AgCo in P-6m2, no. 187, (11-20) slab, 6.8 Å film by PBE -> surface energy 0.97 J/m2
ZrGeSi4N8 in Pm, no. 6 by MACE-MPA-0+D3(BJ) (machine-learned potential) -> energy of formation -1.00 eV/atom
TaC in F-43m, no. 216, (110) slab, 8.5 Å film by WC (remark: doubtful: it includes the strain energy of another functional's geometry) -> surface energy 2.54 J/m2; vs lab value: TaC (phase not stated): mean surface energy 1.29 J/m² (1373 K)
PbSi2N4 in I-42d, no. 122, Ga(Pb), 1 in 4 by mBJ (remark: doubtful) -> net spin moment of the cell 1 μB
Hf4C3N in Pm-3m, neutral O interstitial, 32-atom cell by PBEsol -> density of states within about 0.4 eV of the Fermi level 0.177 states/eV per atom
CoPI in Pca21, no. 29, two-dimensional crystal, 2 layers by LDA -> density of states within about 0.2 eV of the Fermi level 0.605 states/eV per atom
InBP2 in R3m, no. 160, (11-20) slab, 7.3 Å film by PBEsol -> electron affinity 4.49 eV
Zr2InN in P63/mmc, Ge substituting for In, 1 in 8 by PBEsol -> lattice constant a 3.256 Å, lattice constant c 14.69 Å, mean distance from the doped site to its 12 nearest neighbours 3.140 Å, change in volume per atom -1.150 %
GeSi3C3Sn in R3m, no. 160, (11-20) slab, 5.0 Å film by PBEsol -> surface energy 1.31 J/m2
Mo2Ta in Fmmm, no. 69, (110) slab, 5.3 Å film by AM05 -> density of states within about 0.2 eV of the Fermi level 1.099 states/eV per atom
W2MoC3 in R32, no. 155 by PBEsol (remark: doubtful: it includes the strain energy of another functional's geometry) -> energy of mixing from WC and MoC in the P-6m2 structure -0.659 meV/atom
ordered Sc0.5Al0.5N in I41/amd, no. 141, (001) slab, 4.2 Å film by PBE -> ionization energy 3.53 eV